Calculated properties

According to ωB97M-V//PBE0-D3(BJ), gaseous SnMe (remark: spin-orbit coupling is treated only roughly) has a multiplicity of the most stable spin state of 2.

At the scalar-relativistic r²SCAN level, a pair of neutral C and Bi atoms in vacuum (lowest electronic state found, positive if the Bi end is positive) shows a dipole moment with the atoms 0.2 Å apart of 1.05 D, a dipole moment with the atoms 0.25 Å apart of 1.38 D, a dipole moment with the atoms 0.3 Å apart of 1.34 D, a dipole moment with the atoms 0.35 Å apart of 2.41 D, a dipole moment with the atoms 0.4 Å apart of 3.25 D and a dipole moment with the atoms 0.45 Å apart of 3.42 D.

According to r2SCAN, wurtzite AlN with Sc on 50% of the cation sites ((0001) film at -2% biaxial strain, one quasi-random Al24Sc24N48 cell) (remark: the same calculation in r2SCAN+rVV10 missed its lab check) has a thickness-mode electromechanical coupling coefficient kt² of 23.4 %.

At the HSE06 ΔSCF level, an N atom (bonded to 3 Si at 1.71 to 1.74 Å; 4.6 Å from the defect's centre; 1.8 Å into the amorphous Si3N4 from the interface) at an O vacancy (charge 0; 1.4 Å into the amorphous SiO2 from the interface) in a stack of SiO2 with an underlying Si3N4 layer (remark: atoms' shifts narrowly missed their lab check; one small model of the interface; atoms move off their sites) shows a N 1s core-level shift with respect to the mean binding energy in the interior of a-Si3N4 without the defect of -0.14 eV.

According to PBEsol on HSE06 geometries, the (B_Si–Au_Si) defect complex in Si (elemental silicon) (charge +1, spin 1/2, about C3v symmetry, nucleus: Au with 1 B at 2.23 Å and 3 Si at 2.51 Å, part of the defect, 2.23 Å from the atom with the most spin) (remark: transition-metal guests' couplings missed their lab check; sensitive to the k-mesh) has a ¹⁹⁷Au isotropic hyperfine coupling constant of 73.0 MHz and a ¹⁹⁷Au hyperfine anisotropy parameter (A_∥ − a_iso)/2 of 12.4 MHz.

At the PBEsol level, wurtzite-structure Ga0.75Sc0.25N with 8.33% of its cation sites occupied by B (stress-free, one quasi-random Ga32Sc12B4N48 cell) (remark: not checked against measurements) shows a static dielectric tensor component ε_11 = ε_22 at constant strain (3 ∥ c) of 11.84 and a low-frequency dielectric constant for E ∥ c, clamped cell of 13.44.

According to RPBE//PBE0-D3(BJ), the gas-phase reaction CH3CH(CH3)CHC(CH3)CH3 → Hdmpd + H2 (Hdmpd: 2,4-dimethyl-1,3-pentadiene) (remark: not checked against measurements) has a reaction enthalpy at 298 K of 94.2 kJ/mol.

At the PBEsol on r²SCAN geometries level, vacancy-mediated Fe diffusion in NiAl (nickel monoaluminide) [Pm-3m] (on Ni's site, paired with a vacancy of Ni, rich limits set by the pure elements or spontaneous vacancies, ignoring other compounds) (remark: the same calculation in r2SCAN missed its lab check; an upper bound; diffusion in real samples may be far faster) shows a diffusion activation energy at the equilibrium vacancy concentration under Ni-rich conditions of 4.04 eV and a diffusion activation energy at the equilibrium vacancy concentration under Al-rich conditions of 2.92 eV.

At the transition-state theory on HSE06-D3(BJ)//r²SCAN+rVV10 level, the reaction SiHCl3(g) → SiHCl2* + Cl* (dissociative adsorption; SiHCl2 goes to the Sn atom and Cl to the Si atom) at the two atoms of one dimer (bare Si and bare Sn) on H-terminated Si(001)-(2×1) except at the reaction site (2.36 nm² cell) (remark: r2SCAN+rVV10 missed its lab check on barriers) shows a common logarithm of the rate constant in s⁻¹ for the adsorbed reactant to cross the barrier at 800 °C of 9.5 and a common logarithm of the rate constant in s⁻¹ for the adsorbed reactant to cross the barrier at 1000 °C of 9.8.

At the LAK on r²SCAN geometries level, a Zn atom (neighbours O at 1.89, 1.99 and 2.00 Å; nearest metal Zn at 2.85 Å; 2.96 Å from the defect) at an O vacancy (charge +1; the missing O was bonded to 2 Ga and 1 Zn; nearest metals Ga at 1.7 Å, Ga at 2.9 Å, Zn at 3.0 Å, Ga at 3.0 Å and Ga at 3.7 Å) in amorphous Ga-Zn oxide (Ga:Zn = 1:1) (remark: not checked against measurements; a learned potential made the glass; the isotropic part lacks core polarization; this form is never the stable one in HSE06) shows a ⁶⁷Zn isotropic hyperfine parameter A_iso of 2.4 MHz, a ⁶⁷Zn hyperfine principal value (smallest in magnitude) of 2.0 MHz, a ⁶⁷Zn hyperfine coupling A_yy (intermediate-magnitude principal value) of 2.1 MHz and a ⁶⁷Zn hyperfine coupling A_zz (largest-magnitude principal value) of 3.0 MHz.

At the transition-state theory on HSE06-D3(BJ)//r²SCAN+rVV10 level, the reaction SiMe2(tBu)(NMe2) → SiMe2(tBu)* + NMe2* (with further changes of bonds; SiMe2(tBu)(NMe2) = (tert-butyl)(dimethylamino)dimethylsilane) on OH-terminated amorphous HfO2 (6.7 OH nm⁻²) (1.19 nm² cell, gas at 10 Pa) (remark: r2SCAN+rVV10 missed its lab check on sticking probabilities; a lower path may exist; one patch of a glass that a learned potential made; other bonds change too; with estimated vibrations) shows a lg(r_net / s⁻¹) per site, competing pathways excluded, T = 150 °C of -16.0, a lg(r_net / s⁻¹) per site, competing pathways excluded, T = 250 °C of -13.7, a lg(r_net / s⁻¹) per site, competing pathways excluded, T = 350 °C of -12.2 and a lg(r_net / s⁻¹) per site, competing pathways excluded, T = 450 °C of -11.0.

At the RPBE//rev-vdW-DF2 level, cleavage of bromine from surface-bound SiBr3N(CH3)2, with SiBr2N(CH3)2 and Br both staying adsorbed, on C54-TiSi2(111) terminated by silicon (remark: the reactant is unbound in this method, so this means little) shows an energy barrier for the surface reaction from the adsorbed initial state of 0.72 eV.

According to transition-state theory on rev-vdW-DF2//r²SCAN+rVV10 (no better than guessing on published processes), the initial uptake of RuO4 after the inhibitor pyrrole (100 Pa; a full layer wherever it stays) on clean copper (111) versus OH-terminated amorphous SiO2 (4.1 OH/nm²) (precursor at 10 Pa) (remark: this method missed its lab check on sticking probabilities; first steps on ideal surfaces, not a film's selectivity; one patch of a glass that a learned potential made; the limits are for a further step that takes 1 s or no time; the slab has a lower form; this approach missed its lab check on selectivity; uptake on Cu(111) is rough; uptake on SiO2 is rough) has a lower bound on the uptake rate on Cu(111) relative to that on SiO2 at 150 °C, as log10 of 12.2, a lower bound on the uptake rate on Cu(111) relative to that on SiO2 at 250 °C, as log10 of 10.7, a lower bound on the uptake rate on Cu(111) relative to that on SiO2 at 350 °C, as log10 of 9.6, an upper estimate of log10 of the uptake rate on Cu(111) relative to SiO2 at 150 °C of 24.7, an upper estimate of log10 of the uptake rate on Cu(111) relative to SiO2 at 250 °C of 23.1 and an upper estimate of log10 of the uptake rate on Cu(111) relative to SiO2 at 350 °C of 21.9.

According to ωB97X-D3(BJ), gaseous IrF2Cl⁻ (doublet, anion of: chlorodifluoroiridium) (remark: a ground state's spin is unsure) has a harmonic vibrational wavenumber (mode 1 of 6, in increasing order) of 96 cm⁻¹, a harmonic vibrational wavenumber (mode 2 of 6, in increasing order) of 144 cm⁻¹, a harmonic vibrational wavenumber (mode 3 of 6, in increasing order) of 220 cm⁻¹, a harmonic vibrational wavenumber (mode 4 of 6, in increasing order) of 383 cm⁻¹, a harmonic vibrational wavenumber (mode 5 of 6, in increasing order) of 551 cm⁻¹ and a harmonic vibrational wavenumber (mode 6 of 6, in increasing order) of 577 cm⁻¹.

According to r2SCAN, an O atom (bonded to 1 In and 2 Ga; 2.84 Å from the defect) at an O vacancy holding two H (charge 0; as two H on metals; the missing O was bonded to 3 In and 1 Zn; nearest metals In at 1.8 Å, Zn at 2.0 Å, In at 2.2 Å, In at 2.6 Å and Ga at 3.5 Å) in amorphous InGaZnO4 (remark: not checked against measurements; a learned potential made the glass; includes a lasting rearrangement of the glass; with the core hole its sign may differ) has an initial-state chemical shift of the O 1s binding energy from its mean in the defect-free film of -0.06 eV and an O 1s BE shift (initial state only, same atom, defective minus pristine) of -0.10 eV.

According to transition-state theory on r²SCAN+rVV10, the reaction O-H* + Ta(NMe2)5 → O-Ta(NMe2)4* + HNMe2 (Ta(NMe2)5 = pentakis(dimethylamido)tantalum) on Cu2O(100) with 5.6×10¹⁴ cm⁻² bridging OH (copper native oxide model) (1.43 nm² cell, gas at 10 Pa) (remark: not checked against measurements) has an E_a for desorption of the gaseous product (Arrhenius, 250 °C) of 0.79 eV, a log10 of the frequency factor for desorption of the gaseous product in s⁻¹ at 250 °C of 18.9 and a log10[k_des(product) (s⁻¹)] at 250 °C of 11.3.